Simulation summary

ωB97M-V//ωB97X-D3(BJ) gives the gas-phase dissociative electron attachment e⁻ + SiMe2(OtBu) → SiMe2⁻ + OtBu (remark: not checked against measurements) a thermochemical threshold energy at 0 K of 3.34 eV.
B2GP-PLYP-D3(BJ)//ωB97X-D3(BJ) predicts that the gas-phase dissociative ionization e⁻ + GaCl2(NHtBu) → GaCl(NHtBu)⁺ + Cl + 2 e⁻ (remark: not checked against measurements) has a thermochemical threshold energy at 0 K of 11.20 eV.
r2SCAN-D4//ωB97X-D3(BJ) predicts that the process PH(SiH3)(g) + e⁻ → P(SiH3)⁺(g, rearranged) + H(g) + 2e⁻ (remark: not checked against measurements) has a thermochemical threshold energy at 0 K of 11.31 eV.
ωB97M-V//ωB97X-D3(BJ) gives the gas-phase dissociative ionization e⁻ + RuCpCl(CO) → RuCpCl + CO⁺ + 2 e⁻ (remark: not checked against measurements) a thermochemical threshold energy at 0 K of 15.56 eV.
PBE0-D3(BJ)//ωB97X-D3(BJ) gives Ni(CO)⁻ formation through loss of neutral PH3 in DEA to gaseous Ni(CO)(PH3) (remark: not checked against measurements) a thermochemical threshold energy at 0 K of 0.94 eV.
r2SCAN-D4//ωB97X-D3(BJ) gives the gas-phase dissociative electron attachment e⁻ + CH2OMe → HCHO + CH3⁻ (parent molecule: methoxymethyl radical) (remark: not checked against measurements) a thermochemical threshold energy at 0 K of 0.53 eV.
B2GP-PLYP-D3(BJ)//ωB97X-D3(BJ) predicts that the electron-induced dipolar dissociation of gaseous SiH(CF3) into SiH⁺ and CF3⁻ (remark: not checked against measurements) has a thermochemical threshold energy at 0 K of 9.15 eV.
r2SCAN-D4//ωB97X-D3(BJ) predicts that dissociative electron attachment to gas-phase CCl3Br yielding Br⁻ and CCl3 (remark: not checked against measurements) has a thermochemical threshold energy at 0 K of -1.25 eV.
r2SCAN-D4//ωB97X-D3(BJ) gives MoO2Cl2⁻ formation through loss of neutral AsH3 in DEA to gaseous MoO2Cl2(AsH3) (remark: not checked against measurements) a thermochemical threshold energy at 0 K of -2.38 eV.
B2GP-PLYP-D3(BJ)//ωB97X-D3(BJ) gives the gas-phase dissociative ionization e⁻ + Nb(NtBu)F3 → NbF3⁺ + NtBu + 2 e⁻ (remark: not checked against measurements) a thermochemical threshold energy at 0 K of 14.31 eV.
ωB97M-V//ωB97X-D3(BJ) predicts that the gas-phase ion-pair formation e⁻ + SOF2 → SOF⁺ + F⁻ + e⁻ (remark: not checked against measurements) has a thermochemical threshold energy at 0 K of 10.42 eV.
r2SCAN-D4//ωB97X-D3(BJ) predicts that the gas-phase dissociative ionization e⁻ + GaMe(iBu) → GaMe + iBu⁺ (rearranged) + 2 e⁻ (remark: not checked against measurements) has a thermochemical threshold energy at 0 K of 7.76 eV.